DFT results

Formula; System; Theory; Remark; Ionisation potential shift relative to the clean slab (measured from the bulk valence band maximum, averaged over the two faces) [eV]
vacuum-separated Hf0.5Zr0.5O2 (100) slab containing 8 cation planes and constructed from the tetragonal structure (space group P42/nmc); indexed on a 3.6 × 3.6 × 5.2 Å cell, Hf and Zr in alternate planes, with 3 H2O taken up on each face per 37 Å² cell; r2SCAN+rVV10; "not checked against measurements; the bare film is only metastable; it may have no barrier to the lower form; some molecules are loosely bound and turn easily; sensitive to the arrangement of H; only metastable"; -0.59